According to HSE06, nickel vanadium fluoride (NiV2F12) in P-1 has a calculated 1L band gap of 3.35 eV.
At the r2SCAN level, the (1 1 0) surface of LiGaSi2O6 in C2/c (top layer O, then GaO) shows a surface formation energy of 0.82 J/m².